Simulation summary

Al3Co2Na5O10 (space group C2/m)
functional: r2SCAN+rVV10
frequency of the lowest Γ-point optical mode: 134 cm^-1
wavenumber of the highest vibrational mode at the Brillouin zone center with TO–LO splitting: 758 cm^-1

CRu2SiY (space group Cmcm)
functional: r2SCAN, for the best-conducting or the mean polarisation
remark: above a zero of ε1 at 1.41 eV that is too damped to count
ħω_p of the lowest plasmon (most conductive polarisation or polarisation average): 18.85 eV

LiCaFeN2 (space group P21/c)
functional: DFT (r2SCAN)
magnetic moment: 0.00 Bohr magnetons per atom

Li2ZnO2 (space group P-4m2)
functional: r2SCAN+D4
magnetic moment: 0.00 Bohr magnetons per atom

LuO4Sb (space group I4_1/a)
functional: DD-r2SCANH with spin-orbit coupling
computed band gap Eg: 5.24 eV

Mo3NaS3 (space group Imma)
functional: r2SCAN+rVV10
magnetic moment: 0.00 Bohr magnetons per atom

Ba3IrPt3Sr (space group P6_3/mmc)
functional: r2SCAN+rVV10
ωp,max: 4.17 eV
maximum-to-median ratio of the three principal plasma frequencies: 2.8

LiS6TaTi2 (space group P-3m1)
functional: r2SCAN+rVV10
ΔEf: -1.48 eV/atom

Cu2S2Sr (space group P-3m1)
functional: DFT (r2SCAN)
mass per unit volume: 5.00 g/cm^3
cohesive energy per atom: 4.18 eV/atom

Br6NaScTl2 (space group Fm-3m)
functional: r2SCAN, averaged at 300 K
mean hole effective mass mh*: 1.593 m₀

BiSSbSe2 (space group P3m1)
functional: DFT (r2SCAN)
high-frequency dielectric constant: 14.57

LiMo3Se3 (space group P6_3/m)
functional: r2SCAN+rVV10
mass per unit volume: 5.82 g/cm^3
cohesive energy per atom: 4.63 eV/atom

Na3RbS4Ti (space group P-43m)
functional: hybrid DFT (HSE06)
mean atomic volume: 32.9 Å^3/atom

Li2S4SiSn (space group I-42m), start: r²SCAN
functional: G₀W₀@r2SCAN
min. Eg^dir (G0W0, r2SCAN start): 2.92 eV
r2SCAN-based G0W0 direct–fundamental gap difference: 0.03 eV

Sr6GaGe (space group Amm2)
functional: DFT (r2SCAN)
mean atomic volume: 42.1 Å^3/atom

ILa2Te (space group R-3m)
functional: r2SCAN+rVV10
ΔEf: -1.50 eV/atom